Calculations on C4H8N2O2Se (P-1, triclinic) with OFR2 yield a theoretical band-gap energy of 2.5 eV.
With HSE06+BSE, we obtain for BF2 (P21/c, monoclinic) (at p = 2 GPa) an Eb (lowest direct exciton) of 3.196 eV, an E_opt (first bright exciton) of 3.693 eV and a 589 nm refractive index with excitonic contributions included of 1.522.
Calculations on CaInI3 (R3m, rhombohedral) with r2SCAN yield a theoretical band-gap energy of 3.7 eV.
Calculations on Hf2Ta3As4 (Cm, monoclinic) with PBEsol yield an average DOS within approximately ±0.2 eV of the Fermi level of 0.542 states/eV per atom.
With BEEF-vdW, we obtain for Li3VSe4 (Imm2, orthorhombic) (remark: doubtful: it includes the strain energy of another functional's geometry) a heat of formation of -0.8 eV atom⁻¹.
With HSE06, we obtain for monoclinic AlNbO4 (C2/m) (+1.5% shear strain between [100] and [010]) (remark: doubtful) a directionally averaged hole effective mass (harmonic mean) of 2.825 m0.
With r2SCAN+rVV10, we obtain for Sn4HgSeTe4 (I4mm, tetragonal) a heat of formation of -0.3 eV atom⁻¹.
Calculations on Ta3Sn (Pm-3n) (+2% biaxial strain in the (110) plane) with PBEsol yield an average DOS within approximately ±0.2 eV of the Fermi level of 1.043 states/eV per atom, an energy relative to the unstrained structure of 7.787 meV atom⁻¹ and an average in-plane stress (σxx + σyy)/2 (tensile > 0) of 3.692 GPa.
Calculations on Hg2Cd3Te5 (R3m, rhombohedral) with HSE06 yield a unit cell dimension a of 4.643 angstrom, a unit-cell edge length c of 56.80 angstrom, a theoretical density of 6.467 g cm⁻³, a mean nearest-neighbour (NN) spacing of 2.841 angstrom, a smallest first-neighbour distance of cadmium of 2.840 angstrom and a maximum distance from Cd to its first-shell neighbors of 2.848 angstrom.
With PBEsol, we obtain for Co2NiAl5 (R-3m) (at 4.5 GPa) a volumetric strain of -3.555 %.
Calculations on Mo3Rh2Cu3 (R32) with r2SCAN+rVV10 yield a heat of formation of 0.2 eV atom⁻¹.
Calculations on BaLuTe2Br (P4/mmm, tetragonal) with PBEsol yield a directionally averaged hole effective mass (harmonic mean) of 0.339 m0, a Hill-averaged shear modulus GH of 20.54 GPa, an isotropic Young's modulus in the Voigt–Reuss–Hill (VRH) scheme of 52.78 GPa, an elastic stiffness constant C11 of 87.26 GPa and an elastic stiffness constant C12 of 21.25 GPa.
Calculations on TaTiAl10 (R-3) with LAK yield an average DOS within approximately ±0.4 eV of the Fermi level of 0.406 states/eV per atom.
With r2SCAN, we obtain for Ca2CoNi3 (C2/m, monoclinic) (using the Ca2CoPt3 cell parameters) a bulk modulus K of 43 GPa.
With rSCAN, we obtain for Sr2CN2Cl2 (P-3m1, trigonal) an electron effective mass m* of 0.76 m0.
Calculations on Ti2CoZn (P4/mmm, tetragonal) with r2SCAN yield a unit cell dimension a of 3.013 angstrom, a unit-cell edge length c of 6.178 angstrom, a theoretical density of 6.516 g cm⁻³ and a mean nearest-neighbour (NN) spacing of 2.601 angstrom.
Calculations on CaCdTi4O8 (Amm2, orthorhombic) with GFN1-xTB (tight binding) yield a lowest zone-center optical phonon frequency (negative if imaginary) of -338.9 cm-1.
Calculations on InGaAl2BP5 (Cm, monoclinic) with r2SCAN yield a heat of formation of -0.4 eV atom⁻¹.
With PBEsol, we obtain for Co2Ag2Sn3 (Amm2, orthorhombic) a volume of 18 Å3/atom.
Calculations on NbRh (P2/m, monoclinic) with r2SCAN yield a unit cell dimension a of 4.866 angstrom, a cell length b of 2.838 angstrom, a unit-cell edge length c of 7.025 angstrom, a theoretical density of 10.37 g cm⁻³, a mean nearest-neighbour (NN) spacing of 2.742 angstrom and a β angle of the conventional unit cell of 104.2 degrees.
With MEAM (force field), we obtain for V (Im-3m) (-2% biaxial strain in the (111) plane) an energy relative to the unstrained structure of 7.134 meV atom⁻¹ and an average in-plane stress (σxx + σyy)/2 (tensile > 0) of -4.154 GPa.
With r2SCAN, we obtain for RhFe7 (Fm-3m, cubic) an average DOS within approximately ±0.2 eV of the Fermi level of 0.800 states/eV per atom, a near-EF spin polarization of -63.21 % and a maximum site-projected spin moment of 3.016 μ_B.
Calculations on Zr4Mo2C3 (P3m1, trigonal) with PET-OMat-S (machine-learned potential) yield a lowest zone-center optical phonon frequency (negative if imaginary) of 35.76 cm-1.
With r2SCAN, we obtain for V2CSb (P63/mmc) (+4.5% biaxial strain in the (0001) plane) a volume of 14 Å3/atom.
Calculations on SnReSe4 (C2/m) with PBEsol (remark: doubtful: it includes the strain energy of another functional's geometry) yield a heat of formation of -0.1 eV atom⁻¹.
Calculations on MgCd2Zn3S6 (P3m1) with HSE06 yield a theoretical min. direct gap of 2.575 eV and a directionally averaged hole effective mass (harmonic mean) of 0.618 m0.
With r2SCAN, we obtain for ZrTiPd2Si4 (Pm) (+1.5% biaxial strain in the (001) plane, other dimensions held) an average DOS within approximately ±0.2 eV of the Fermi level of 0.388 states/eV per atom, an energy relative to the unstrained structure of 7.142 meV atom⁻¹ and an average in-plane stress (σxx + σyy)/2 (tensile > 0) of 4.791 GPa.
Calculations on SrCaSnPbTe4 (P2/m) (+3% uniaxial strain along [010]) with MVS yield a directionally averaged hole effective mass (harmonic mean) of 0.344 m0.
Calculations on Ba2Sr2Se3Te (I4/mmm, tetragonal) (at p = 4 GPa) with HSE06 yield a volume of 33 Å3/atom.
With LDA, we obtain for Pd4B (R-3m, rhombohedral) a theoretical band-gap energy of 0.0 eV.
Calculations on WV2O6 (C2, monoclinic) with PBEsol (remark: not the ground state) yield a heat of formation of -2.1 eV atom⁻¹.
With DD-r2SCANH, we obtain for CAl4Cl6O (R3m) (at 0.5 GPa) a theoretical band-gap energy of 4.6 eV.